G0W0 from r²SCAN, with spin-orbit coupling where it matters, averaged at 300 K, over all directions run on ThGeO4 (space group I41/amd), start: r²SCAN, carriers: electrons finished: mean electron mass by G0W0 = 0.32 mₑ
G0W0 from r²SCAN, with spin-orbit coupling where it matters, averaged at 300 K, over all directions run on NbBO4 (space group I4_1/amd) finished: mean electron mass by G0W0 = 4.61 mₑ
G0W0 from r²SCAN, with spin-orbit coupling where it matters, averaged at 300 K, over all directions run on monoclinic AlNbO4 (space group C2/m) finished: mean electron mass by G0W0 = 1.58 mₑ
G0W0 from r²SCAN, with spin-orbit coupling where it matters, averaged at 300 K, over all directions run on SiTe (space group Cmc2_1) finished: mean electron mass by G0W0 = 0.275 mₑ